DFT-r2SCAN run on Sr2Pt4In3 in Cmce finished: E_f = -0.81 eV per atom
DFT-r2SCAN run on BaCu6Sn2 in P4/mmm finished: E_f = -0.10 eV per atom
r²SCAN+rVV10 run on Ra4PbSe5 in I4 finished: E_f = -1.92 eV per atom
DFT-r2SCAN run on La2Ru4IrB4 in Fmmm finished: E_f = -0.58 eV per atom